DFT results

1. As1 Ge1 Hf1 (space group #129): MS0 E_f -0.69 eV/atom